First-principles data

Task: estimate the DFT (r2SCAN) result for ZrB8 (P-3m1).
Answer: heat of formation 0.0 eV/atom

Q: What does r2SCANh give for Na3FeAs2 (Ibam)?
A: The heat of formation is -0.5 eV/atom.

Q: What does r2SCAN+rVV10 give for ZnAl2GeSe6 (P-4)?
A: The heat of formation is -0.8 eV/atom.

Q: What does DFT (r2SCAN) give for TiIn2C (P4/nmm)?
A: The heat of formation is -0.5 eV/atom.

Task: estimate the DFT (r2SCAN) result for Nb6Ga4H (Pm).
Answer: heat of formation -0.5 eV/atom

Q: What does DFT (r2SCAN) give for Be19SiO2N10 (P6_3/mmc)?
A: The heat of formation is -1.1 eV/atom.

Q: What does r2SCAN+rVV10 give for Y3GeTaCl5 (Pm)?
A: The heat of formation is -2.0 eV/atom.

Q: What does r2SCAN+rVV10 give for Al2BiP (I-42d)?
A: The heat of formation is -0.3 eV/atom.

Task: estimate the r2SCAN+U result for AgFeGeO4 (I-4).
Answer: heat of formation -1.4 eV/atom

Q: What does DFT (r2SCAN) give for Th2C2Sb (C2/c)?
A: The heat of formation is -0.7 eV/atom.

Task: estimate the DFT (r2SCAN) result for YCu3O6 (P31m).
Answer: heat of formation -1.5 eV/atom

Q: What does DFT (r2SCAN) give for RhAl2Si (Pnma) (spin-paired calculation)?
A: The heat of formation is -0.5 eV/atom.

Q: What does DFT (r2SCAN) give for MgMoO (Cm) (spin-paired calculation)?
A: The heat of formation is -1.8 eV/atom.

Q: What does r2SCAN+rVV10 give for NbSeO4 (P2_1/c)?
A: The heat of formation is -1.8 eV/atom.

Task: estimate the r2SCAN+rVV10 result for Nb2S3 (P2_1/m).
Answer: heat of formation -1.3 eV/atom

Q: What does DFT (r2SCAN) give for Nb2FeCo (C2/m)?
A: The heat of formation is -0.1 eV/atom.

Task: estimate the r2SCAN+U result for AlCr7O12 (R3).
Answer: heat of formation -2.5 eV/atom

Q: What does DFT (r2SCAN) give for Fe6Ge2B (P-62m)?
A: The heat of formation is -0.1 eV/atom.

Task: estimate the r2SCAN+U result for CaNiO2 (R-3m).
Answer: heat of formation -2.2 eV/atom

Q: What does r2SCAN+rVV10 give for Ba5Sb4 (Cmce)?
A: The heat of formation is -1.3 eV/atom.

Task: estimate the rev-vdW-DF2 result for Bi2Mg9Te6 (C2).
Answer: heat of formation -0.6 eV/atom

Q: What does DFT (r2SCAN) give for KNa2Sc2TiSe6 (P31m)?
A: The heat of formation is -1.7 eV/atom.

Task: estimate the r2SCAN+rVV10 result for AgMo(PO4)F2 (P2_1/m).
Answer: heat of formation -2.1 eV/atom

Task: estimate the DFT (r2SCAN) result for rock-salt ScN (Fm-3m).
Answer: heat of formation -2.2 eV/atom
Experiment gives it a formation enthalpy of -313.8 kJ/mol (cubic, 298 K).

Q: What does optB86b-vdW give for SbBr4Cl5 (P-1)?
A: The heat of formation is -0.4 eV/atom.

Q: What does DFT (r2SCAN) give for FeGa2Al (P21/c)?
A: The heat of formation is -0.1 eV/atom.

Q: What does DFT (r2SCAN) give for ScTaGe (I4/mmm)?
A: The heat of formation is -0.6 eV/atom.

Q: What does DFT (r2SCAN) give for PdSnGe (P2_1/m)?
A: The heat of formation is -0.2 eV/atom.

Task: estimate the DFT (r2SCAN) result for m-GaTe.
Answer: heat of formation -0.4 eV/atom
Experimentally, it has a formation enthalpy of -78 kJ/mol (298 K, calorimetry).

Q: What does r2SCAN+rVV10 give for Cu2HgRuSe4 (I-42m)?
A: The heat of formation is -0.1 eV/atom.

Q: What does r2SCAN+rVV10 give for B2O2S (P21)?
A: The heat of formation is -1.9 eV/atom.

Task: estimate the DFT (r2SCAN) result for BaSiH6 (R-3m).
Answer: heat of formation -0.3 eV/atom